Calculated properties

formula; space group; case; method; remark; result; measured
B2 ScRh; #221; (110) surface, slab thickness = 13.5 Å; SCAN; doubtful: it includes the strain energy of another functional's geometry; specific surface energy 1.78 J m-2; -
AlTaO4; Pbcn; (010) surface, 5.7 Å film; PBE0@PBE; -; calculated lowest direct band-gap energy E_dir 6.958 eV; -
Zr3GeO8; #121; neutral zirconium vacancy (4-fold site), 24-atom simulation cell; r2SCAN; -; "M_tot per cell 4 μ_B; largest on-site spin moment 0.691 μ_B"; -
In4Sb3As; P-43m; -; PET-OMat-S+D3(BJ) (machine-learned potential); -; "maximum zone-centre vibrational frequency of the computational cell 191.9 cm^-1; InSb–InAs mixing energy (F-43m endmembers as reference) 9.945 meV atom⁻¹"; -
Ru3Ir5; #38; neutral ruthenium vacancy (site 1 of 3), Ir-rich case, periodic cell with 32 atoms; optB88-vdW; doubtful: it includes the strain energy of another functional's geometry; energy of formation 1.31 eV; -
Janus SnSSe; P3m1; sheet, 1 layer; PBE+D3(BJ); -; "average nearest-neighbor distance 2.641 Å; height difference Δz between the highest and lowest atoms 3.084 Å; a-axis length 3.745 Å"; -
ThSiS; #139; aluminum on the silicon site, 1 out of 10; r2SCAN; doubtful; substitutional energy 0.60 eV; -
WSeTe; #6; nanosheet, thickness 1 layer; PET-OMat-S+D3(BJ) (machine-learned potential); -; formation energy from the elements -0.18 eV/atom; -
MnBi; P63/mmc; (10-10) surface, 7.3 Å film; PBEsol; -; "average nearest-neighbor distance 2.741 Å; film thickness (nucleus to nucleus) 6.110 Å; minimum atomic pair distance r_min 2.689 Å"; -
beta-MgPd3; -; (111) surface, slab thickness = 9.0 Å; LDA; -; N(E) within ~0.2 eV of E_F 0.927 states/eV per atom; -
PdNi2; #164; -; EAM (force field); -; lowest ω_opt(Γ) (< 0 if imaginary) 83.84 cm^-1; -
ordered In0.5Ga0.5Sb; #31; (100) surface, slab thickness = 8.8 Å; r2SCAN; -; calculated lowest direct band-gap energy E_dir 1.544 eV; bulk In0.5Ga0.5Sb (alloy, F-43m): band gap 0.34 eV
zirconium germanate; #65; (010) surface, slab thickness = 6.8 Å; HSE06@PBE; -; calculated bandgap 3.57 eV; -
hcp palladium; #194; (10-10) surface, slab thickness = 9.4 Å; PBEsol; -; N(E) within ~0.4 eV of E_F 1.476 states/eV per atom; -
VReSi4; #12; (100) surface, slab thickness = 15.4 Å; PBE; -; "average nearest-neighbor distance 2.537 Å; film thickness (nucleus to nucleus) 14.13 Å; minimum atomic pair distance r_min 2.515 Å"; -
Co3O4; Fd-3m; neutral O vacancy, 28-atom cell, O-rich; AM05; doubtful: it includes the strain energy of another functional's geometry; energy of formation 3.46 eV; -
SnCd2Se2Te; #156; arsenic on the selenium site (next to 3 Cd and 3 Sn), 1 out of 8; PBEsol+D3; doubtful: it includes the strain energy of another functional's geometry; substitutional energy 0.83 eV; -
ordered Si0.5Sn0.5; #160; neutral silicon vacancy (next to 1 Si and 3 Sn), 32-atom simulation cell; PBE; -; "mean outward displacement of first-shell atoms from the defect site -0.320 Å; largest atomic shift in the host crystal 0.332 Å"; -
RhCoPtAl3; #71; -; PBEsol; -; "calculated density 9.294 g/cm³; average nearest-neighbor distance 2.525 Å; mean separation ⟨d⟩ between platinum and its 14 closest neighbors 2.762 Å"; -
ordered W0.75Mo0.25Si2; #65; (010) surface, slab thickness = 3.9 Å; r2SCAN; -; "average nearest-neighbor distance 2.494 Å; film thickness (nucleus to nucleus) 2.470 Å; minimum atomic pair distance r_min 2.437 Å"; -
MoSi2-type Au2Al; I4/mmm; (110) surface, 4.7 Å film; PBE; -; N(E) within ~0.2 eV of E_F 0.372 states/eV per atom; -
δ-tungsten mononitride; #187; (11-20) surface, slab thickness = 5.7 Å; SevenNet-l3i5 (machine-learned potential); -; specific surface energy 1.62 J m-2; -
ordered Mg2Ge0.5Si0.5O4; #156; neutral magnesium vacancy (site 2 of 2), 28-atom simulation cell; PBE; -; "M_tot per cell 2 μ_B; largest on-site spin moment 0.212 μ_B"; -
3R-gallium(II) selenide; -; neutral native selenium interstitial, +2% biaxial strain in the (0001) plane, 64-atom supercell; PBE+D3(BJ); -; largest atomic shift in the host crystal 1.054 Å; -
Al3BP4; -; nanosheet; PET-OMAD-S+D3(BJ) (machine-learned potential); -; mean 2D Young's modulus 66.82 N/m; -
ordered GaP0.75As0.25; #25; tin on the gallium site (next to 4 P), 12.5% Sn doping; LDA; -; "a-axis length 3.933 Å; unit-cell parameter b 7.799 Å; lattice parameter c 5.485 Å; average bond length at the dopant site (4 nearest neighbors) 2.536 Å; per-atom volume change ΔV/V_0 4.072 %"; -
NbPSe; Immm; (001) surface, 18.6 Å film; SevenNet-0 (machine-learned potential); -; specific surface energy 1.16 J m-2; -
ordered In0.5Ga0.5S0.75Se0.25; #6; -; PBEsol; -; formation energy from the elements -0.53 eV/atom; -
Pt2GaSb; #31; -; PBEsol; -; "a-axis length 3.824 Å; unit-cell parameter b 6.007 Å; lattice parameter c 6.158 Å; calculated density 13.66 g/cm³; average nearest-neighbor distance 2.583 Å; minimum atomic pair distance r_min 2.528 Å"; -
Al3V3N8; #146; tin on the aluminum site, 1 out of 6; vdW-DF2; doubtful: the moment doesn't fit the electron count, so bands are partly filled on this k-mesh; "calculated max. energy gap near E_F 0.313 eV; calculated HOMO-LUMO gap 0.000 eV"; -
ordered HfGe0.5Si0.5O4; #119; -; LDA; -; "calculated max. energy gap near E_F 4.817 eV; calculated HOMO-LUMO gap 4.817 eV"; -
HfVO4; #65; -; PBE; -; "a-axis length 6.574 Å; unit-cell parameter b 6.658 Å; lattice parameter c 3.121 Å; calculated density 7.134 g/cm³; average nearest-neighbor distance 1.971 Å; mean separation ⟨d⟩ between hafnium and its 6 closest neighbors 2.080 Å"; -